Simulation summary

Q: What does DFT-PBEsol give for potassium manganese selenide (KMnSe₂) (space group No. 119)?
A: The DOS near EF (about ±0.2 eV) is 0.400 states/eV per atom, the mean Fermi speed is 3.542 10⁵ m/s, the electron spin polarization in an energy window around EF is 99.93 % and the highest spin magnetic moment among all atomic sites is 3.645 μB.

Task: estimate the r2SCAN+SOC result for the V-Rh compound VRh (space group No. 65).
Answer: DOS near EF (about ±0.2 eV) 0.589 states/eV per atom and mean Fermi speed 3.120 10⁵ m/s

Task: estimate the DFT-HSE06 result for europium rhodium silicide (EuRhSi) (space group No. 129) (remark: doubtful: it relaxed to a cell whose proportions differ from the given one's by over 8%).
Answer: DOS near EF (about ±0.2 eV) 0.372 states/eV per atom, electron spin polarization in an energy window around EF -8.34 %, modulus of rigidity (Hill average) 35.80 GPa, Young's modulus (Voigt–Reuss–Hill average) 82.67 GPa, single-crystal elastic constant C11 156.8 GPa and single-crystal elastic constant C12 52.45 GPa

Q: What does DFT-HSE06 give for the Sr-Ag-Bi compound SrAgBi (space group No. 187)?
A: The DOS near EF (about ±0.2 eV) is 0.100 states/eV per atom.

Q: What does OFR2 give for YTiB4 (space group P6/mmm)?
A: The DOS near EF (about ±0.2 eV) is 0.258 states/eV per atom.

Q: What does rev-vdW-DF2 give for strontium rhodium arsenide (SrRh₂As₂) (space group No. 139)?
A: The DOS near EF (about ±0.2 eV) is 0.673 states/eV per atom.

Q: What does DFT-PBEsol give for BaIr (space group R-3m) (at 2 GPa)?
A: The DOS near EF (about ±0.2 eV) is 1.224 states/eV per atom, the mean Fermi speed is 2.590 10⁵ m/s and the highest spin magnetic moment among all atomic sites is 0.099 μB.

Q: What does HSE03 give for hafnium zirconium carbide (HfZrC) (space group No. 31)?
A: The DOS near EF (about ±0.2 eV) is 0.505 states/eV per atom.